PBEsol gives BiSb3SeTe5 (space group P1) a calculated gap between the highest occupied and lowest unoccupied levels of 0.144 eV.

PBEsol predicts that SnTiNiCoO6 (space group R3) has a formation energy per atom of -1.68 eV/atom.

SevenNet-l3i5 (machine-learned potential) predicts that WK2Cl6 (space group Fm-3m) has an atomic volume of 28.4 Å3/atom.

PBE gives As at the Ge position (AsGe) in ordered Sn0.625Ge0.375 (space group P-43m) (1 in 12) (remark: doubtful: it includes the strain energy of another functional's geometry) a substitution energy of -0.06 eV.

AM05 gives Zn at the Al position (ZnAl) in ordered In0.5Ga0.25Al0.25N (space group Pm) (1 in 4) (remark: doubtful) a net spin magnetic moment per cell of 0.000 Bohr magnetons and a maximum local spin moment of 0.000 Bohr magnetons.

r²SCAN+rVV10 gives the (11-20) facet of ordered Hf0.5Zr0.5 (space group P-6m2) (9.7 Å film) (remark: doubtful) a density of states within about 0.2 eV of the Fermi energy of 0.642 states/eV per atom.

LDA gives the (0 0 1) facet of B20 MnSi (6.7 Å film) a density of states within about 0.2 eV of the Fermi energy of 0.666 states/eV per atom, a spin polarization around the Fermi energy of -31.96 % and a maximum local spin moment of 2.761 Bohr magnetons.

r2SCAN predicts that Al at the Si position (AlSi) in ordered PdSi0.5Ge0.5 (space group Pmc21) (1 in 8) (remark: doubtful: it includes the strain energy of another functional's geometry) has a substitution energy of -0.80 eV.

PBE gives the (010) surface of In2GaAsSb2 (space group Imm2) (20.2 Å film) (remark: doubtful: the gap is so narrow that the bands may be crossed or inverted) a calculated Eg of 0.04 eV.

PET-OMat-S (machine-learned potential) predicts that ZnNa6Se2S2 (space group Cmc21) has a formation energy per atom of -1.04 eV/atom.

PBEsol predicts that Sb substituting for Si (site 1 of 2) in ScSi2TaO8 (space group I-4m2) (1 in 6) (remark: doubtful) has a net spin magnetic moment per cell of 0.110 Bohr magnetons and a maximum local spin moment of 0.024 Bohr magnetons.

MACE-MPA-0 (machine-learned potential) gives the (11-20) surface of B2NP (space group R3m) (5.8 Å film) an E_surf of 0.39 J/m2.

PBE0@PBE gives ordered W0.5Mo0.5O3 (space group Pm) a calculated Eg (direct) of 4.567 eV.

PBE predicts that the (3 1 1) facet of diamond-cubic Ge (8.7 Å film, hydrogen-capped) has a surface energy γ relative to the bulk crystal and gas-phase H2 of 0.519 J/m2.

PBEsol gives the (0001) surface of corundum-type Ti2O3 (space group R-3c) (9.3 Å film) a density of states within about 0.2 eV of the Fermi energy of 1.004 states/eV per atom.

r²SCAN+rVV10 predicts that ordered In0.25Ga0.5Al0.25Sb (space group Ima2) (remark: doubtful: it includes the strain energy of another functional's geometry) has a formation energy per atom of -0.19 eV/atom.